{"formula": "rutile germanium oxide", "sg": "P4_2/mnm, #136", "case": "ion: Cu, by: interstitial", "xc": "the learned potential PET-MAD (on structures that it relaxed and DFT didn't)", "ML-potential diffusion barrier for interstitial Cu [eV]": 0.21, "energy barrier for interstitial copper migration in three dimensions from a machine-learned interatomic potential [eV]": 1.76}
{"formula": "GaO3Rh", "sg": "R-3, #148", "case": "ion: Cu, by: interstitial", "xc": "the learned potential PET-MAD (on structures that it relaxed and DFT didn't)", "ML-potential diffusion barrier for interstitial Cu [eV]": 1.98, "energy barrier for interstitial copper migration in three dimensions from a machine-learned interatomic potential [eV]": 1.98}